First-principles data

DFT (r2SCAN) predicts that NaNi5O6 (C2/m) has a magnetic moment of 0.75 μB/atom.
DFT (PBE) gives orthorhombic IrCo3 (Pmm2) (under biaxial strain of +3% in the (001) plane) a cell volume per atom of 12.4 Å³ per atom.
DFT (r2SCAN) predicts that tetragonal ordered InAs0.5Sb0.5 (P-4m2) (under biaxial strain of -1.5% in the (100) plane) has a cell volume per atom of 31.2 Å³ per atom.
DFT (PBEsol) gives hexagonal Ba3SeTe2 (P-6m2) (ordered P-6m2 structure with 19% unlike-atom pairs) a cell volume per atom of 39.7 Å³ per atom.
DFT (PBE) predicts that orthorhombic Zn6Cd2SeS5Te2 (Cmm2) (under biaxial strain of +2% in the (001) plane) has a conduction-band effective mass of 0.11 m_e.
GW (G0W0 from PBE) predicts that layered lithium cobaltate has a calculated minimum direct band gap of 1.907 eV.
GFN1-xTB (tight binding) gives tetragonal Ga2AlP3 (I-4m2) (under biaxial strain of +1% in the (001) plane) a strain-induced change in total energy of 1.395 meV/atom and an average in-plane stress (tensile positive) of 1.009 GPa.
DFT (r2SCAN) gives Cd2SeTe (R3m) a cell volume per atom of 32.0 Å³ per atom.
MACE-MPA-0 (machine-learned potential) gives tetragonal GaAuCa2O4 (P4/mmm) a K0 of 98 GPa.
PET-MAD-S 1.6 (machine-learned potential) gives AlN (Fm-3m) (-1.6% biaxial strain in the (111) plane) a strain-induced change in total energy of 9.101 meV/atom and an average in-plane stress (tensile positive) of -11.34 GPa.
DFT (LDA) gives rhombohedral PtNi (R-3m) a magnetic moment of 0.48 μB/atom. In experiments on PtNi (disordered, Fm-3m), the saturation moment per atom is 0.25 μB (disordered, vibrating sample magnetometer).
SevenNet-l3i5 (machine-learned potential) predicts that rhombohedral ordered Sn0.5Ge0.4Si0.1 (R3m) has a softest optical mode frequency at q = 0 (negative if unstable) of 25.55 cm-1.
DFT (r2SCAN) predicts that tetragonal Ti2YLaO6 (P4/mmm) has a calculated density of 5.876 g cm⁻³, a mean NN distance of 2.100 Å, a cell length a of 3.901 Å, a c of 7.792 Å and an average distance from the Ti site to its 6 nearest neighbors of 1.950 Å.
rVV10 gives MoReS4 (P-6m2) (at 1 GPa) a magnetic moment of 0.08 μB/atom.
DFT (PBEsol) gives HfGeO4 (P-421m) (+2.4% biaxial strain in the (001) plane, other dimensions held) a directionally averaged hole effective mass (harmonic mean) of 1.963 m_e, a strain-induced change in total energy of 16.04 meV/atom and an average in-plane stress (tensile positive) of 9.668 GPa.
DFT (LDA) gives rhombohedral SnSi4C3Ge2 (R3m) a density of states within about 0.2 eV of the Fermi energy of 0.186 states/eV per atom.